r2SCAN+rVV10 run on SiO2(101) (α-cristobalite, 4.9 single silanols/nm²), band of the rock of CH3 bonded to Si (the 3rd highest in wavenumber of 4 such; one mode per cell) at the reacting site after the step O-H* + SiMe3Cl → O-SiMe2Cl* + CH4, lateral cell size 1.6 nm² (remark: not checked against measurements; the product may have lower forms) finished: infrared band strength per cell for out-of-plane polarisation = 1.6 km/mol
PBEsol run on slab of Si(001) with an otherwise unterminated 2×1 surface, band of the Si-Si stretch of SiH bonded to Ge and two Si (mixed with the motion of the slab's own bonds; one mode per cell) at the reacting site after the step SiH2* → SiH* + H* (bridging neighbouring atoms of two dimers in one row (Si and Ge)), lateral cell size 2.4 nm² (remark: not checked against measurements; the product may have lower forms; rough, from few k-points) finished: per-cell infrared absorption intensity summed over x and y in the surface plane = 52 km/mol